{"formula": "AgLa2Mg", "sg": "Fm-3m", "xc": "HSE06", "D(E) averaged from about 0.2 eV below to about 0.2 eV above EF [states/eV per atom]": 0.988, "⟨vF⟩ [10⁵ m/s]": 3.443, "VRH shear modulus G [GPa]": 15.64, "VRH Young's modulus [GPa]": 41.53, "C11 [GPa]": 48.34, "C12 [GPa]": 36.12}
{"formula": "CaLa2TiO6", "sg": "C2/m", "xc": "PBEsol", "remark": "without LO-TO splitting", "highest Γ-point phonon frequency [1/cm]": 686}
{"formula": "Sr2AuP", "sg": "R3m", "xc": "PBEsol", "me* [mₑ]": 0.36}
{"formula": "Zn4InGaO7", "sg": "P63/mmc", "case": "+1% uniaxial strain along [1-100]", "xc": "RS-DDH", "calculated smallest valence-to-conduction band gap at the same k-point [eV]": 3.389}
{"formula": "BBrClI", "sg": "P21/m", "case": "2 GPa", "xc": "rVV10", "mean atomic volume [A^3/atom]": 27}
{"formula": "Ca3KSr2", "sg": "P4/mmm", "xc": "PET-MAD-S 1.6 (machine-learned potential)", "E_f [eV atom⁻¹]": 0.1}
{"formula": "BaCaSe2", "sg": "P63/mmc", "xc": "HSE06", "mean atomic volume [A^3/atom]": 31}
{"formula": "In2SnTe", "sg": "I-42d", "xc": "HSE06", "calculated band gap Eg [eV]": 0.2}